{"compound": "Ca2HfThBr12", "space_group": "Pmm2", "method": "rVV10", "E_f [eV per atom]": -1.95}
{"compound": "rhombohedral CsAcS2(11-20) slab", "space_group": "R-3m", "system": "8.9 Å thick film", "method": "HSEsol", "theoretical minimum direct band gap [eV]": 3.202}
{"compound": "hexagonal CoNi2InSb(11-20) slab", "space_group": "P-6m2", "system": "8.2 Å thick film", "method": "SCAN+rVV10", "net magnetization [μB per atom]": 0.32}
{"compound": "SnSSe", "system": "neutral S-on-Se antisite in a sheet, 24-atom cell", "method": "HSE06", "electron affinity (EA) [eV]": 5.02}
{"compound": "rhombohedral Hf2MoFe3", "space_group": "R-3m", "system": "neutral iron antisite on the hafnium site, 24-atom simulation cell", "method": "r²SCAN", "remark": "not the ground state", "mean outward displacement of first-shell atoms from the defect site [Å]": -0.028, "maximum displacement of a host atom from its unrelaxed position [Å]": 0.096}
{"compound": "c-Zr3N4", "space_group": "I-43d", "method": "r²SCAN+SOC", "theoretical largest energy gap near the Fermi level [eV]": 0.979, "theoretical energy of the lowest unoccupied state relative to the highest occupied state [eV]": 0.979, "experiment": "band gap 1.6 eV (cubic (c-Zr3N4))"}
{"compound": "KRhSe2", "space_group": "R-3m", "system": "(11-20) surface, 7.7 Å film", "method": "TASK", "E_vac − E_VBM [eV]": 3.44}
{"compound": "cubic CoNiZn2(110) slab", "space_group": "Fm-3m", "system": "4.0 Å thick film", "method": "vdW-DF2", "net magnetization [μB per atom]": 0.26}
{"compound": "Pd2Cu7", "space_group": "P-31m", "system": "(0001) surface, 12.5 Å film", "method": "r²SCAN", "average nearest-neighbor distance ⟨d_NN⟩ [Å]": 2.554, "vertical distance between the film's topmost and bottommost nuclei [Å]": 10.48, "closest atom–atom distance [Å]": 2.492}
{"compound": "Ba2LaO3", "system": "(001)-oriented film, ~12 Å thick, indexed on the ordered crystal's axes, outermost Ba replaced by Sr", "method": "PBEsol", "average nearest-neighbor distance ⟨d_NN⟩ [Å]": 2.449, "thickness between the outermost atoms [Å]": 9.379, "nearest-neighbour separation between a substitutional atom and the host film [Å]": 2.423}
{"compound": "orthorhombic MgZrSc5Sn", "space_group": "Amm2", "method": "AM05", "average DOS within approximately ±0.4 eV of the Fermi level [states/eV per atom]": 1.386}
{"compound": "hexagonal HfTiAsP", "space_group": "P-6m2", "system": "substitutional silicon impurity at the arsenic site (next to 6 Hf), x_Si = 12.5%", "method": "LDA", "average DOS within approximately ±0.4 eV of the Fermi level [states/eV per atom]": 0.382}
{"compound": "trigonal Pt3Bi4Te2", "space_group": "P31m", "method": "HSE06", "average DOS within approximately ±0.2 eV of the Fermi level [states/eV per atom]": 0.318}
{"compound": "W3Mo4", "space_group": "C2/m", "system": "(110) surface, 12.9 Å film", "method": "MACE-MPA-0 (machine-learned potential)", "surface energy σ [J/m²]": 3.20}
{"compound": "hexagonal ordered ScTe0.5Se0.5", "space_group": "P-6m2", "system": "neutral selenium antisite on the tellurium site, 48-atom simulation cell", "method": "PBEsol", "average DOS within approximately ±0.4 eV of the Fermi level [states/eV per atom]": 0.733}
{"compound": "Tl2MnGeCl6", "space_group": "R-3", "system": "neutral Ge-on-Tl antisite, 30-atom cell, from the pure elements", "method": "r²SCAN", "remark": "not the ground state", "formation energy [eV]": 3.08}